{"compound": "MgIrRhAl", "space_group": "F-43m", "system": "neutral Al-on-Rh antisite, 32-atom cell", "method": "LDA", "density of states within about 0.4 eV of the Fermi level [states/eV per atom]": 0.240}
{"compound": "BaPtSn3", "space_group": "I4mm, #107", "method": "HSEsol", "density of states within about 0.4 eV of the Fermi level [states/eV per atom]": 0.296}
{"compound": "ZrTiTa2N4", "space_group": "Pmm2, #25", "system": "Pb replacing Ti, 1 in every 4 substituted", "method": "PBEsol", "density of states within about 0.4 eV of the Fermi level [states/eV per atom]": 0.361}
{"compound": "La8SnSb3Te4", "space_group": "R-3m, #166", "system": "neutral La-site vacancy (next to 3 Sb and 3 Te), periodic cell with 32 atoms", "method": "HSE06", "density of states within about 0.4 eV of the Fermi level [states/eV per atom]": 0.236}
{"compound": "Mg4Sb2N", "space_group": "I4/mmm", "method": "r²SCAN+D4", "density of states within about 0.4 eV of the Fermi level [states/eV per atom]": 0.375}
{"compound": "Ag2In3Sn3", "space_group": "C222, #21", "method": "WC", "density of states within about 0.4 eV of the Fermi level [states/eV per atom]": 0.395}
{"compound": "MgV2O4", "space_group": "Imma, #74", "system": "S replacing O (next to 2 Mg and 2 V), 1 in every 16 substituted", "method": "HSE06", "density of states within about 0.4 eV of the Fermi level [states/eV per atom]": 0.000, "net spin moment of the cell [μB]": 16, "largest spin moment on one atom [μB]": 1.713}
{"compound": "Ti7FeIn4N4", "space_group": "C2/m, #12", "system": "closely spaced dopants", "method": "HSE06", "density of states within about 0.4 eV of the Fermi level [states/eV per atom]": 0.320, "spin polarisation near the Fermi level [%]": -0.43, "net spin moment of the cell [μB]": 6.395, "largest spin moment on one atom [μB]": 3.235}
{"compound": "Zr2Ti3NbN6", "space_group": "Pmm2, #25", "system": "neutral N-site vacancy (site 2 of 6), periodic cell with 48 atoms", "method": "r2SCAN", "density of states within about 0.4 eV of the Fermi level [states/eV per atom]": 0.407}
{"compound": "SrRu4Sb12", "space_group": "Im-3, #204", "method": "HSE06", "density of states within about 0.4 eV of the Fermi level [states/eV per atom]": 0.483}
{"compound": "MoFeGa", "space_group": "P-62m, #189", "system": "vanadium replacing Mo, 1 in every 9 substituted", "method": "r²SCAN+SOC", "remark": "doubtful: the average over energy may be far from the value at the Fermi level itself, and can even change the other way", "density of states within about 0.4 eV of the Fermi level [states/eV per atom]": 0.511}
{"compound": "PtAgCu6", "space_group": "P4/mmm, #123", "system": "neutral Ag-site vacancy, periodic cell with 32 atoms", "method": "HSE06", "density of states within about 0.4 eV of the Fermi level [states/eV per atom]": 0.210}
{"compound": "Ti2GaC MAX phase", "space_group": "P63/mmc", "system": "Cu substituting for Ti, 1 in 16", "method": "PBEsol", "density of states within about 0.4 eV of the Fermi level [states/eV per atom]": 0.510}
{"compound": "RhPd3", "space_group": "Pm-3m", "system": "neutral Rh-on-Pd antisite, 32-atom cell", "method": "PBEsol", "density of states within about 0.4 eV of the Fermi level [states/eV per atom]": 1.648}
{"compound": "Hf3ZrCN3", "space_group": "Pm-3m, #221", "system": "As replacing N, 1 in every 12 substituted", "method": "PBEsol", "density of states within about 0.4 eV of the Fermi level [states/eV per atom]": 0.290}
{"compound": "Sc6As5Te", "space_group": "C2/m", "system": "neutral Te-on-As antisite (site 1 of 3), 36-atom cell", "method": "PBEsol", "remark": "doubtful: the average over energy may be far from the value at the Fermi level itself, and can even change the other way", "density of states within about 0.4 eV of the Fermi level [states/eV per atom]": 0.267}